[r2SCAN meta-GGA] tetragonal perovskite BaTiO3, As_O defect, lattice site of multiplicity 1 and Wyckoff letter b, bonded to 2 Ti, bond lengths averaging 2.05 Å (remark: the perfect host is probably unstable at 0 K): nearest-neighbour distance d_NN of As (neighbour: Ti), charge -1 = 2.26 Å, distance of the As atom from the lattice site, charge -1 = 0.08 Å